compound & symmetry & case & method & remark & result \\
\hline
dissociation of CH$_3$CH$_2$CH$_2$CH* into CH$_3$CH$_2$CH$_2$C* and H* on the Si-terminated TiSi(210) surface (lattice parameters b < c < a) & - & - & harmonic transition-state theory on RPBE//rev-vdW-DF2 & - & log10 of the forward rate constant in s⁻¹ at 200 °C 4.3; log10 of the forward rate constant in s⁻¹ at 300 °C 5.9; log10 of the forward rate constant in s⁻¹ at 400 °C 7.0; lg(k$_{rev}$/s⁻¹) at 300 °C, site-normalised, unit coverages 9.0 \\
HfCl$_3$⁻ formation through loss of neutral NH$_3$ in DEA to gaseous HfCl$_3$(NH$_3$) & - & - & PBE0-D3(BJ)//ωB97X-D3(BJ) & not checked against measurements & thermochemical reaction threshold ΔE(0 K) -0.18 eV \\
dehydrated a-SiO$_2$ surface carrying free OH groups (1.4 per nm²) alongside strained, exposed Si atoms & - & reacted AlEt3 (split into C4H10Al (on O) and C2H5 (on Si)), coverage 0.69 per nm² & r2SCAN on r2SCAN+rVV10 geometries & one small patch, and a learned potential made the glass; the surface is metastable, as it has a lower form; other products may be lower & adsorption-induced vacuum level shift ΔE$_{vac}$ (relative to the surface without adsorbate) -0.32 eV \\
the reaction CHCO* → CH* + CO* on Mo(321) & - & - & rev-vdW-DF2 & this method missed its lab check; the saddle has no imaginary mode on a rigid slab & E$_{TS}$ − E$_{IS}$, with the adsorbed reactant as initial state 0.85 eV \\
the aqueous cleavage of the Ge-Ge bond of Ge(GeH3)(OH)2-GeH3 (a cluster model of germanium) by HF & - & 3 further explicit waters, etchant at 1 mol/L, associative path & ωB97M-V/SMD//B3LYP-D4 & this method missed its lab check; ωB97M-V's barriers for Ge and SiGe are far above those from measured etch rates & ΔG‡ component at 25 °C from the electronic energy in vacuum 94.5 kJ mol⁻¹; continuum solvation contribution to the Gibbs energy of activation at 25 °C -2.8 kJ mol⁻¹; vibrational zero-point term in the activation Gibbs energy at T = 25 °C -10.7 kJ mol⁻¹; thermal correction to ΔH‡ at 25 °C (ZPE not included) 0.1 kJ mol⁻¹; entropic barrier −TΔS‡ at 25 °C 49.3 kJ mol⁻¹ \\
the gas-phase ion-pair formation e⁻ + BFBr2 → BFBr⁺ + Br⁻ + e⁻ & - & - & r2SCAN-D4//ωB97X-D3(BJ) & not checked against measurements & thermochemical reaction threshold ΔE(0 K) 8.75 eV \\
gas-phase ion-pair formation e⁻ + Zr(OtBu)3 → Zr(OtBu)2⁺ + OtBu⁻ + e⁻ & - & - & r2SCAN-D4//ωB97X-D3(BJ) & not checked against measurements & thermochemical reaction threshold ΔE(0 K) 8.83 eV \\
Si(110) slab with one H adsorbed on each Si atom of the top layer & - & SnCl4 adsorbed, 1.25 nm² cell, gas at 10 Pa & transition-state theory on ωB97M-V//r2SCAN+rVV10 & not checked against measurements & log10(equilibrium coverage) of the molecularly adsorbed species at 250 °C, as a fraction of sites and with reactions neglected -8.8 \\
amorphous In-Zn oxide (In:Zn = 1:3) & - & In atom (bonded to 5 O; 1.98 Å from the defect) at an O vacancy (charge 0; the missing O was bonded to 1 In and 3 Zn; nearest metals Zn at 1.4 Å, Zn at 1.8 Å, In at 2.0 Å, Zn at 2.5 Å and Zn at 3.1 Å) & r2SCAN meta-GGA & such values missed their lab check, which had only other elements; a learned potential made the glass; the structure isn't a minimum in HSE06; the sign means little, as η is near 1 & ¹¹⁵In nuclear quadrupole coupling constant (C_Q) 180 MHz; quadrupolar asymmetry 1 \\
gas-phase dissociative ionization e⁻ + ZrCl3(NHMe) → ZrCl2(NHMe) + Cl⁺ + 2 e⁻ & - & - & ωB97M-V//ωB97X-D3(BJ) & not checked against measurements & thermochemical reaction threshold ΔE(0 K) 17.98 eV \\
amorphous oxide of In and Ga in the atomic ratio 1:1 & - & O atom (bonded to 1 In and 2 Ga; 2.87 Å from the defect) at interstitial H (charge -1; as H on metal; nearest metals Ga at 1.8 Å, In at 2.0 Å, In at 2.7 Å, In at 3.1 Å and In at 3.4 Å) & r2SCAN meta-GGA & such values missed their lab check; a learned potential made the glass; usually not the lowest form at this charge; includes a lasting rearrangement of the glass & ¹⁷O quadrupolar coupling constant C_Q 5.03 MHz; quadrupolar asymmetry 0.57 \\
gas-phase dissociative electron attachment e⁻ + CoCp(CO)(NH3) → CoCp(NH3)⁻ (as loosely held pieces) + CO & - & - & B2GP-PLYP-D3(BJ)//ωB97X-D3(BJ) & not checked against measurements; a ground state's spin is unsure; spin-contaminated; a structure keeps a stray imaginary mode & thermochemical reaction threshold ΔE(0 K) 1.06 eV \\
GaN & P63mc & slip by 1/3[-12-10] on (10-10), between atomic planes 0.92 Å apart, between its closer planes & HSE06 on r2SCAN geometries & not checked against measurements & unstable stacking energy, atoms relaxed only perpendicular to the fault plane 3156 mJ/m² \\
aqueous-phase ligand exchange equilibrium [Fe(NH$_3$)$_4$(H$_2$O)$_2$]³⁺ + NH$_3$ ⇄ [Fe(NH$_3$)$_5$(H$_2$O)]³⁺ + H$_2$O & - & - & ωB97M-V/SMD//B3LYP-D4 with 12 explicit outer waters & this method missed its lab check; the method's mean absolute error on like measurements is 1.8 log units & base-10 logarithm of the binding constant K at 25 °C 3.6; standard reaction Gibbs energy at 25 °C -20.5 kJ mol⁻¹ \\
amorphous oxide of In and Ga in the atomic ratio 1:5 & - & H atom (neighbours Ga at 1.58 Å (which has 4 O), Ga at 1.99 Å (4 O); nearest O at 2.18 and 2.37 Å; H at 2.09 Å) at an O vacancy holding two H (charge 0; as two H on metals; the missing O was bonded to 3 Ga; nearest metals Ga at 2.0 Å, Ga at 2.0 Å, Ga at 2.5 Å, Ga at 3.2 Å and Ga at 3.6 Å) & r2SCAN meta-GGA & such values missed their lab check, which had only other elements; a learned potential made the glass & ²H quadrupole coupling constant C_Q 0.092 MHz; quadrupolar asymmetry 0.01 \\
hydroxylated rutile SnO2(110), with 4.7 terminal OH and 4.7 bridging OH per nm², after replacing 7.0 OH per nm² by F & - & reaction OH(surface) + 1/2 F2(g) → F(surface) + 1/2 O2(g) + 1/2 H2(g), 1.29 nm² cell & rev-vdW-DF2//r2SCAN+rVV10 & not checked against measurements; sensitive to the slab's thickness & average reaction energy from zero to this coverage -0.33 eV \\
cluster of 2 Cu atoms on the clean rutile TiO$_2$(110) surface & - & lowest form found, unreacted with the surface & rev-vdW-DF2 & the same calculation in r2SCAN+rVV10 missed its lab check; depends on the slab's thickness & E$_b$/n relative to isolated adatoms (positive = attractive) 0.37 eV; single-atom removal energy, referenced to an isolated adatom on the surface 0.74 eV; energy per metal atom referenced to the bulk phase of the metal 1.40 eV; average energy per atom needed to remove all atoms of the cluster from the surface to vacuum as free atoms 2.20 eV \\
the reaction SiF* + H* → HF* + Si* on Si-terminated MnP-type RhSi(011) (axes b < a < c) & - & - & r2SCAN+rVV10//rev-vdW-DF2 & not checked against measurements & reaction energy with each species adsorbed separately 1.43 eV \\
reconstructed clean β-Ga$_2$O$_3$(010) surface after adsorption of 5.1 HBr molecules per nm² & - & 1.37 nm² cell & r2SCAN+rVV10 & a rebuilt layer, which a real surface needn't reach; from a provisional projection & mean Br-Ga ICOHP for added Br bonded to 1 Ga -6.08 eV; mean ICOBI per Br–Ga bond, added Br with 1 Ga neighbours 0.84 \\
TiAl3 & I4/mmm & Cu migration by the vacancy mechanism, on Al's site, paired with a vacancy of Al & PBEsol on r2SCAN geometries & not checked against measurements; the host rearranges differently round the pair and the lone vacancy & impurity–vacancy binding energy (positive if attractive) 0.27 eV \\
non-crystalline Si$_3$N$_4$ with 4.3 surface NH$_2$ and 4.3 surface NH per square nanometer & - & reaction N-H* + Mo(C6H6)2 → N-Mo(C6H6)(C6H6·H)*, 1.16 nm² cell, gas at 10 Pa & transition-state theory on ωB97M-V//r2SCAN+rVV10 & r2SCAN+rVV10 missed its lab check on sticking probabilities; a lower path may exist; an approximate top, which may be no true saddle; its edge-sharing tetrahedra may be unusually reactive; one patch of a glass that a learned potential made; the slab has a lower form & log10 of the rate constant from the adsorbed state in s⁻¹ at 250 °C -8.8 \\
the gas-phase dissociative ionization e⁻ + BFI2 → BFI⁺ + I + 2 e⁻ & - & - & PBE0-D3(BJ)//ωB97X-D3(BJ) & not checked against measurements & thermochemical reaction threshold ΔE(0 K) 10.90 eV \\
Si-site C at the commensurate tetragonal WSi$_2$(110)/TiN(111) heterointerface, Ti-terminated on the TiN side & - & one solute atom per 0.71 nm², matched at 4:9 surface cells, rotated by 0.2°, TiN strained by 1.2% and 0.4% & r2SCAN meta-GGA & this method missed its lab check; an idealized interface, with no sites tried inside the TiN; the conductor would break within itself first & solute-induced change in the work of separation per solute atom in the Rice-Wang model, solute on the TiN side after fracture (negative = embrittling) -0.46 eV; ΔW$_{sep}$/A, solute on the TiN fracture surface -0.10 J/m^2 \\
a free-standing (100) film of 4 cation layers cut from α-PbO2-type (Pbcn) GeO2 & - & indexed on a 4.3 × 5.3 × 4.8 Å cell, bare & r2SCAN+rVV10 & not checked against measurements; the k-mesh can miss a band edge & electron affinity from the bulk CBM, averaged over both surfaces 6.46 eV \\
transformation of H$_2$O$_2$ plus Ge(OH)$_3$(SiH$_3$) into H$_2$O plus Ge(OH)$_3$(OSiH$_3$) under aqueous conditions & - & undissociated molecules at 1 mol/L in pure water, no explicit solvent & LC-ωPBE-D3(BJ)/SMD//B3LYP-D4 & checked against only a few measurements & ΔG of reaction (25 °C) -441.3 kJ mol⁻¹ \\
amorphous As2Se3 & - & reaction As-As + H2O → As-OH + H-As of one molecule with one As-As bond, at one 2.57 Å bond picked for a low transition state and for a low product, with the attacked As bonded to 2 Se and 1 As, and the leaving As to 2 Se and 1 As at angles of 97° and 98° to the bond & r2SCAN on r2SCAN+rVV10 geometries & not checked against measurements; a learned potential made the glass & reactant complex energy with respect to the isolated molecule and the empty glass -0.15 eV \\
the gas-phase dissociative electron attachment e⁻ + CH2FCH2F → CH2FCHF⁻ (as loosely held pieces) + H & - & parent molecule: 1,2-difluoroethane & B2GP-PLYP-D3(BJ)//ωB97X-D3(BJ) & not checked against measurements & thermochemical reaction threshold ΔE(0 K) 1.98 eV \\
reaction Ti(CH3CH(CH3)O)3(CH3C(CH3)O)* → Ti(CH3CH(CH3)O)3* + CH3C(CH3)O* on Si-terminated C54-TiSi2(111) & - & - & harmonic transition-state theory on RPBE//rev-vdW-DF2 & - & log10 of the forward rate constant in s⁻¹ at 200 °C 5.5; log10 of the forward rate constant in s⁻¹ at 300 °C 6.9; log10 of the forward rate constant in s⁻¹ at 400 °C 7.8; lg(k$_{rev}$/s⁻¹) at 300 °C, site-normalised, unit coverages 0.7 \\
hydrogen-terminated 4H-SiC(0001) surface with one H bonded to each topmost Si & - & bis(ethylcyclopentadienyl)ruthenium adsorbed, 0.98 nm² cell & transition-state theory on optB88-vdW//r2SCAN+rVV10 & not checked against measurements; crowded by its periodic images; on the hexagonally stacked one of this polytype's two terraces & activation energy for molecular desorption from the Arrhenius equation at 250 °C 0.78 eV; log10 of the first-order rate constant for molecular desorption in s⁻¹ at 150 °C 7.5; log10 of the first-order rate constant for molecular desorption in s⁻¹ at 250 °C 9.3; log10 of the first-order rate constant for molecular desorption in s⁻¹ at 350 °C 10.5; log10 of the first-order rate constant for molecular desorption in s⁻¹ at 450 °C 11.3 \\
Zr$_4$Al$_3$ intermetallic & #191 & 0.2 at.% excess Zr & r2SCAN + transition-state theory with r2SCAN vibrations & this method missed its lab check on diffusion in compounds; leaves out a mechanism that could be faster; uses lower magnetic states in which it wasn't relaxed; a lower path may exist & local Arrhenius slope −k$_B$ ∂ln D/∂(1/T) at 300 °C for net-transport, non-tracer D of whole formula units within the basal plane 2.44 eV; log10 of the mass-transport (not tracer) diffusion coefficient of whole formula units in cm²/s at 100 °C in the basal plane -38.7; log10 of the mass-transport (not tracer) diffusion coefficient of whole formula units in cm²/s at 300 °C in the basal plane -27.2; log10 of the mass-transport (not tracer) diffusion coefficient of whole formula units in cm²/s at 400 °C in the basal plane -24.0; pre-exponential factor of the net-transport (non-tracer) diffusion coefficient of whole formula units in the basal plane 2e-06 cm²/s; diffusional activation volume, net transport of stoichiometric formula units rather than tracer, in-plane (basal) 0.65 atomic volumes \\
polar Pca2₁ HfO$_2$ with cation-site fractions of 6.25% Al and 6.25% V & - & stress-free, one quasi-random Hf28Al2V2O64 cell, single domain, axis 1 the long one and 3 along the polarization as counted from fluorite & r2SCAN+rVV10 & not checked against measurements; uncertain, as one strain is very soft & piezoelectric coefficient d$_{33}$ -3.0 pm/V; piezoelectric coefficient d$_{31}$ -9.5 pm/V; piezoelectric coefficient d$_{32}$ -0.3 pm/V; piezoelectric coefficient d$_{15}$ -13.8 pm/V; piezoelectric coefficient d$_{24}$ 9.3 pm/V \\
an O vacancy with added N near the interface of amorphous HfO2 on amorphous InGa3Zn2O8 & - & 0.2 Å into the amorphous HfO2 from interface 1 & r2SCAN meta-GGA & one site in one model; shallow levels aren't counted; the passivant doesn't stay bonded at the defect; includes a wider rearrangement of the stack & stable defect charge at E$_F$ − E$_V$ = 0, with E$_V$ that of a-InGa$_3$Zn$_2$O$_8$ 4 e; stable defect charge for the Fermi level at the bottom of the conduction band of amorphous InGa$_3$Zn$_2$O$_8$ 3 e \\